Simulation summary

Ag2Ni3Sn2 (space group C2/m), -0.75% uniaxial strain along [010]; PBE; mean atomic volume: 18 Å³/atom
PtNi3Ge4 (space group P2_1/m); PBE; mean atomic volume: 15 Å³/atom